Simulation summary

4H-carborundum, complex of the F interstitial and a Sc substitutional on Si, 4H polytype, charge +1, spin 1/2, on the quasi-cubic site of Si, about Cs symmetry, nucleus: Sc with 1 F at 1.88 Å, 4 C at 2.06 to 2.20 Å and 3 Si at 2.60 Å, part of the defect, 2.17 Å from the atom with the most spin by r²SCAN on HSE06 geometries -> Voronoi spin population of the atom 0.092 electrons